Computed values

Mo5Ge3 (001) surface (I4/mcm)
functional: DFT-r2SCAN
surface energy σ: 1.85 J m-2